Calculated properties

Task: estimate the RPBE result for Ru diffusion along the Σ11 (113)[1$\bar{1}$0] symmetric tilt grain boundary in fcc Cu (remark: the same calculation in r2SCAN missed its lab check).
Answer: Ru_Cu–V_Cu pair migration barrier along [1$\bar{1}$0] 0.67 eV and Ru_Cu–V_Cu pair migration barrier along [33$\bar{2}$] 1.09 eV